First-principles data

Y2Rh2In in P4/mbm by DFT (r2SCAN) => formation energy -0.81 eV per atom
PtGeTe in Pca2_1 by r2SCAN+rVV10 => formation energy -0.50 eV per atom
Sc2Fe3Si in P6_3/mmc by DFT (r2SCAN) => formation energy -0.43 eV per atom
Ta3CoB4 in Immm by DFT (PBE) => formation energy -0.55 eV per atom
LiCu2IO6 in C2/m by DFT (r2SCAN) => formation energy -0.72 eV per atom
CsBeF3 in Pnma by r2SCAN+rVV10 => formation energy -3.42 eV per atom
Ag2MnGaTe4 in P222_1 by DFT (r2SCAN) => formation energy -0.30 eV per atom
Ta4Ni5Si3 in Amm2 by DFT (PBE) => formation energy -0.55 eV per atom
LiMnC in F-43m by DFT (r2SCAN) => formation energy 0.18 eV per atom
Mn6PtSn6 in Amm2 by r2SCAN+rVV10 => formation energy -0.06 eV per atom
AsPTe3 in P1 by HSE06+D3 => formation energy 0.11 eV per atom
Nb4VSi3 in I4/mcm by DFT (r2SCAN) => formation energy -0.71 eV per atom
Ti2Ni in Fddd by DFT (PBE) => formation energy -0.28 eV per atom [expt.: Ti2Ni (Fd-3m): formation enthalpy = -20 kcal/mol (298 K)]
Lu4Bi3 in I-43d by DFT (PBEsol) => formation energy -0.63 eV per atom
Ce2Fe4SiP3 in P4mm by DFT (r2SCAN) => formation energy -0.80 eV per atom
ZrTa4N5 in R-3m by DFT (r2SCAN) => formation energy -1.37 eV per atom
NaBeP in Pnma by DFT (r2SCAN) => formation energy -0.46 eV per atom
AlBO3 in C2/m by DFT (r2SCAN) => formation energy -2.82 eV per atom
Li5PO in Cmc2_1 by r2SCAN+rVV10 => formation energy -1.27 eV per atom
V2ON in R-3m by DFT (PBE) => formation energy -1.37 eV per atom
Ba2ZnH6 in Fm-3m by DFT (r2SCAN) => formation energy -0.48 eV per atom
Rb2NiVF6 in Fm-3m by DFT (r2SCAN) => formation energy -2.85 eV per atom
NaBiSeS in Cc by HSE06+D3 => formation energy -0.83 eV per atom
SnGe2S6 in Fdd2 by DFT (PBE) => formation energy -0.34 eV per atom